Simulation summary

Ge2SSe3 (Cm) (-3.6% biaxial strain in the (001) plane, other dimensions held) was studied in r2SCAN+D3(BJ), where its lowest zone-centre optic mode frequency (negative when imaginary) equals 63.11 1/cm.

Within MACE-MPA-0 (machine-learned potential), Y2ScInN4 (P4/mmm) (+1.5% biaxial strain in the (001) plane) is found to have a lowest zone-centre optic mode frequency (negative when imaginary) of -165.9 1/cm.

KH4WNS4 (I-4) was studied in HSE06+D3, where its lowest zone-centre optic mode frequency (negative when imaginary) equals 44.79 1/cm.

Within MACE-MPA-0 (machine-learned potential), the Ag-Cu compound Ag2Cu5 (I4/mmm) is found to have a lowest zone-centre optic mode frequency (negative when imaginary) of 62.99 1/cm.

Within MACE-MPA-0 (machine-learned potential), Gd2MnFe2 (Immm) (remark: doubtful: it relaxed to a cell whose proportions differ from the given one's by over 8%) is found to have a lowest zone-centre optic mode frequency (negative when imaginary) of 75.50 1/cm.

Within DFT-r2SCAN, Ti4Bi2Sb5As (Amm2) (+2.4% biaxial strain in the (010) plane, other dimensions held) is found to have a lowest zone-centre optic mode frequency (negative when imaginary) of 57.01 1/cm.

the barium strontium copper germanide BaSrCuGe (R3m) was studied in DFT-PBEsol, where its lowest zone-centre optic mode frequency (negative when imaginary) equals 64.79 1/cm, its e-ph resistivity at 300 K (I ∥ ab) equals 64.10 μΩ cm, its ρc (phonon-limited, 300 K) equals 183.2 μΩ cm, its dimensionless electron–phonon coupling λel-ph equals 0.412 and its electron MFP at 300 K equals 3.854 nm.

tetragonal LiYO2 (I41/amd) was studied in DFT-r2SCAN, where its lowest zone-centre optic mode frequency (negative when imaginary) equals -56.08 1/cm.

Within DFT-r2SCAN, the strontium calcium iridium germanide SrCaIr4Ge4 (Cmmm) (+0.5% biaxial strain in the (001) plane) is found to have a lowest zone-centre optic mode frequency (negative when imaginary) of 77.04 1/cm.

the lithium copper sulfide LiCuS (F-43m) was studied in DFT-PBEsol, where its lowest zone-centre optic mode frequency (negative when imaginary) equals 168.2 1/cm and its optical anisotropy Δn (ne − no) equals 0.000.

Within DFT-r2SCAN, the Ru-Au compound RuAu3 (Cmmm) is found to have a lowest zone-centre optic mode frequency (negative when imaginary) of 37.96 1/cm.

Within DFT (LDA), the indium gallium antimonide In2GaSb3 (I-4m2) is found to have a lowest zone-centre optic mode frequency (negative when imaginary) of 39.00 1/cm.

Within rVV10, Sc2O2Se (P-3m1) (-1% uniaxial strain along [0001]) is found to have a lowest zone-centre optic mode frequency (negative when imaginary) of 144.1 1/cm.

the cesium lithium aluminum chloride Cs2LiAlCl6 (Fm-3m) was studied in PET-OMAD-S (machine-learned potential), where its lowest zone-centre optic mode frequency (negative when imaginary) equals 59.10 1/cm.

Within DFT-r2SCAN, Sr2Mn2OTe2F2 (I4/mmm) is found to have a lowest zone-centre optic mode frequency (negative when imaginary) of 70.75 1/cm.

Within PET-OMAD-S (machine-learned potential), VTa4HfC6 (P-3m1) is found to have a lowest zone-centre optic mode frequency (negative when imaginary) of 71.93 1/cm.